Simulation summary

| compound | space group | system | method | result |
|---|---|---|---|---|
| monoclinic Al$_{2}$BAs$_{2}$O$_{8}$(AsO$_{4}$) | #5 | - | r²SCAN | net magnetic moment 0.0 μB/atom |
| HfO$_{2}$:Ti,Sc with a 3-fold V$_{O}$ beside both dopants (Δμ(O) = −4.5 eV) | - | - | VASP (PBEsol, Makov-Payne) | optical depth of the first electron 2.08 eV; binding energy 1.42 eV |
| monoclinic K$_{2}$Sn$_{2}$S$_{5}$ (110) surface | #15 | - | HSE06, with the vacuum from r2SCAN+rVV10 | ionisation energy by HSE06 5.54 eV; electron affinity by HSE06 at the most stable face 3.00 eV |
| rhombohedral PbMgF$_{6}$ | #148 | - | r2SCAN+rVV10 | formation energy -2.8 eV/atom |
| sodium-doped CuI with a dopant concentration of 10^17 cm⁻³, grown at 250 °C and anion share 0.74 | - | - | HSE (33% exact exchange) defect energies in mass action | log10 of the holes per cm³ 19.92; log10 of the solubility per cm³ 13.18; supersaturation 0.396 eV |
| orthorhombic BaZnCl$_{4}$ | #60 | - | r2SCAN+rVV10 | calculated band gap 5.4 eV |
| orthorhombic Ag$_{3}$SbS$_{4}$ | #31 | - | r²SCAN | net magnetic moment 0.0 μB/atom |
| orthorhombic Li$_{2}$CuI$_{3}$ | #44 | H in an interstitial position | r2SCAN+rVV10, against HSE06's band edges | defect's donor level, below the conduction-band bottom 3.03 eV; interstitial hydrogen's acceptor level above the valence-band top 1.21 eV; defect's deepest level, from the nearer band edge 1.21 eV |